Simulation summary

compound	symmetry	system	functional	remark	result
Mg14YSn	P-6m2	-	AM05	-	density of states N(E) averaged over approximately EF ± 0.4 eV 0.523 states/eV per atom
Y8SiAs4S3	R-3m	Ge substituting for As (site 1 of 2), 1 in 8	r2SCAN meta-GGA	-	density of states N(E) averaged over approximately EF ± 0.4 eV 0.207 states/eV per atom
MgHf12Al3	P4/mmm, No. 123	-	TM	-	density of states N(E) averaged over approximately EF ± 0.4 eV 0.828 states/eV per atom
Sc8SnSb5	I-4, No. 82	Bi atom occupying a Sb lattice site (site 1 of 2), substitution level 1/10	r²SCAN+SOC	-	density of states N(E) averaged over approximately EF ± 0.4 eV 0.925 states/eV per atom
lacunar spinel V4AlS8	F-43m, No. 216	O atom occupying a S lattice site (3-fold site), 3.12% O doping	DFT (PBEsol)	-	density of states N(E) averaged over approximately EF ± 0.4 eV 0.607 states/eV per atom; electron spin polarization in an energy window around EF 4.33 %; M_tot per cell 2.338 Bohr magnetons; maximum local spin moment 0.245 Bohr magnetons
TiTa2NbO8	Pmm2, No. 25	-	r2SCAN meta-GGA	-	density of states N(E) averaged over approximately EF ± 0.4 eV 0.232 states/eV per atom
TaIrCoAl	P4mm, No. 99	-	DFT (PBEsol)	-	density of states N(E) averaged over approximately EF ± 0.4 eV 0.632 states/eV per atom
Mn6B2Si	Immm, No. 71	neutral Si vacancy (10-fold site), 36 atoms/cell	DFT (PBEsol)	doubtful	density of states N(E) averaged over approximately EF ± 0.4 eV 1.004 states/eV per atom; electron spin polarization in an energy window around EF 5.95 %; M_tot per cell 3.416 Bohr magnetons; maximum local spin moment 1.755 Bohr magnetons